BLYP+SOC predicts that Cs2ThI2Br4 (C2/m) has a calculated band gap of 3.1 eV.

PET-OMAD-S+D3(BJ) (machine-learned potential) gives SnInPSe (P3m1) a volume of 25 Å³ per atom.

rev-vdW-DF2 gives AgLuSSe (R-3m) (+3% biaxial strain in the (11-20) plane, other dimensions held) a calculated band gap of 1.2 eV.

GAM gives TiAl3-type Pd3V (+1.5% shear strain between [100] and [001]) a magnetic moment of 0.5 μB per atom.

mBEEF gives Ag3Al4In2Li3Se12 (I-4) (remark: doubtful: it includes the strain energy of another functional's geometry) an energy of mixing from Ag3InAl2Se6 and Li3InAl2Se6 in the I-4 structure of -1.876 meV/atom.

DFT-HSE06 gives Cs2NaZnF6 (Fm-3m) a volume of 17 Å³ per atom.

SevenNet-0 (machine-learned potential) gives AuHfTi (P4/nmm) (remark: doubtful: it relaxed to a cell whose proportions differ from the given one's by over 8%) a shear modulus (Hill average) of 7.75 GPa, a Young's modulus (Hill average) of 22.80 GPa, an elastic constant C11 of 129.9 GPa, an elastic constant C12 of 129.4 GPa, an elastic constant C13 of 123.5 GPa and an elastic constant C33 of 155.8 GPa.

DFT-r2SCAN gives AlTaTiW (P4mm) a density of states within about 0.2 eV of the Fermi level of 0.536 states/eV per atom, a mean Fermi velocity of 2.994 10⁵ m/s, a Drude plasma energy (mean over directions) of 3.034 eV, a Drude plasma energy (in the basal plane) of 3.141 eV, a Drude plasma energy (along c) of 2.808 eV and a resistivity times mean free path, ρλ (mean over directions) of 18.51 10⁻¹⁶ Ω m².

DFT (LDA) gives Ag2Se2SnTe (Cmc21) a volume of 28 Å³ per atom.

PBEsol+D3 gives Na2PbSnCl6 (R3) a hole mass (harmonic mean over directions) of 2.485 m_e, a shear modulus (Hill average) of 5.35 GPa, a Young's modulus (Hill average) of 14.81 GPa, an elastic constant C11 of 35.86 GPa and an elastic constant C12 of 24.82 GPa.

MACE-MPA-0 (machine-learned potential) gives Ag2Ca4IrRh3 (Cm) a shear modulus (Hill average) of 23.68 GPa, a Young's modulus (Hill average) of 63.52 GPa, a highest zone-centre vibration of the computed cell of 207.3 cm⁻¹, an energy of mixing from Ca2Rh2Ag and Ca2Ir2Ag in the Immm structure of 3.834 meV/atom, a Poisson's ratio (Hill average) of 0.341 and a longitudinal speed of sound in a polycrystal of 3.846 km/s.

DFT-PBEsol predicts that ordered Cs0.25Rb0.25K0.5Br (P2/m) (on the lattice of CsRbK2Cl4) has a lowest optical phonon at the zone centre (negative if imaginary) of 22.64 cm⁻¹, a mean electronic relative permittivity of 2.839 and a long-wavelength refractive index (mean over directions) of 1.685.

CHGNet 0.3.0 (machine-learned potential) predicts that Au2CrO2 (P-3m1) (-0.5% biaxial strain in the (0001) plane) (remark: without LO-TO splitting) has a highest zone-center phonon of 471 cm⁻¹.

rVV10 gives nitrogen (C2221) (at 2 GPa) (remark: doubtful: two programs disagree under rVV10) a lowest optical phonon at the zone centre (negative if imaginary) of 55.34 cm⁻¹.

DFT-PBEsol gives Ag2BeSnTe4 (I-42m) a bulk modulus of 49 GPa.

PET-OMAD-S (machine-learned potential) gives coesite (silica) (+1.2% biaxial strain in the (100) plane) an energy relative to the unstrained cell of 2.070 meV/atom and a mean in-plane stress, positive in tension of 2.299 GPa.

DFT-r2SCAN predicts that Al3Ga2InN6 (Cm) (+3% biaxial strain in the (001) plane) (remark: without LO-TO splitting) has a highest zone-center phonon of 708 cm⁻¹.

rev-vdW-DF2 gives AsSbSr2Zn (P21/m) a volume of 31 Å³ per atom.

DFT-HSE06 predicts that BaCuGa (P-6m2) (on the lattice of BaPdGa) has a lowest optical phonon at the zone centre (negative if imaginary) of 84.27 cm⁻¹.

SCAN predicts that MgNiPtZn (F-43m) has a volume of 13 Å³ per atom.

r2SCAN+SOC gives Ca3Zn (Pm-3m) (on the lattice of Ca3Mg) (remark: doubtful) a mean Fermi velocity of 3.566 10⁵ m/s.

GFN1-xTB (tight binding) gives ordered In0.5Al0.5P0.5As0.5 (R3m) (+3% biaxial strain in the (0001) plane) a volume of 24 Å³ per atom.

DFT-r2SCAN predicts that CdHg2SeTe2 (P3m1) has a volume of 33 Å³ per atom.

DFT-PBEsol gives BiCuIn (P63mc) (remark: without LO-TO splitting) a highest zone-center phonon of 155 cm⁻¹.